{"compound": "MgBeGe2N4", "space_group": "Ama2, no. 40", "method": "SevenNet-0 (machine-learned potential)", "Θ_D (elastic) [K]": 668.4}
{"compound": "In4AuPdSr2", "space_group": "Amm2, no. 38", "method": "PBEsol", "Θ_D (elastic) [K]": 207.0}
{"compound": "Lu2CsBr7", "space_group": "Cmmm, no. 65", "method": "PET-OMat-S (machine-learned potential)", "Θ_D (elastic) [K]": 170.3}
{"compound": "Ba2SrAu3Zn6Ga3", "space_group": "Fmm2", "method": "MACE-MPA-0 (machine-learned potential)", "Θ_D (elastic) [K]": 181.2}
{"compound": "TaTi2Zr3N6", "space_group": "C2/m, no. 12", "method": "PBEsol", "Θ_D (elastic) [K]": 687.6}
{"compound": "Al6AuAg5Sc6", "space_group": "P3, no. 143", "method": "PET-OMAD-S (machine-learned potential)", "Θ_D (elastic) [K]": 309.6}
{"compound": "TlCdZnAgS4", "space_group": "I-4, no. 82", "method": "r²SCAN", "Θ_D (elastic) [K]": 212.1}
{"compound": "MgZr3Pt2PdIn2", "space_group": "Amm2", "method": "PBEsol", "Θ_D (elastic) [K]": 303.6}
{"compound": "Rh3Ir2", "space_group": "P2_1/m, no. 11", "method": "PBEsol", "Θ_D (elastic) [K]": 479.4}
{"compound": "CrMnNi4", "space_group": "Amm2", "method": "MEAM (force field)", "Θ_D (elastic) [K]": 427.8}
{"compound": "Mg3IrCu", "space_group": "Cmcm", "method": "PBEsol", "Θ_D (elastic) [K]": 266.7}
{"compound": "Ru2FeSc3Si3", "space_group": "Amm2, no. 38", "method": "PET-OMat-S (machine-learned potential)", "Θ_D (elastic) [K]": 491.8}
{"compound": "AgPd3Fe", "space_group": "C2/m, no. 12", "method": "PET-OMat-S (machine-learned potential)", "Θ_D (elastic) [K]": 267.6}
{"compound": "MgBeZn2Te4", "space_group": "P3m1", "method": "PBEsol", "Θ_D (elastic) [K]": 222.4}
{"compound": "Al2Ga2InSb5", "space_group": "Cm, no. 8", "method": "PET-OMAD-S (machine-learned potential)", "Θ_D (elastic) [K]": 236.7}
{"compound": "Ag2Au5Pd2", "space_group": "C2/m, no. 12", "method": "PBEsol", "Θ_D (elastic) [K]": 209.0}